Simulation summary

When monoclinic (P21/c) ZrO2 with Si on 6.25% of the cation sites, with the dopants filling adjacent cation planes in turn, normal to the polar phase's c axis (stress-free, Zr30Si2O64 cell) is calculated with HSE06 on r2SCAN+rVV10 geometries (remark: not checked against measurements; the monoclinic phase is strongly distorted), the calculated band gap (counting any defect levels) is 5.42 eV.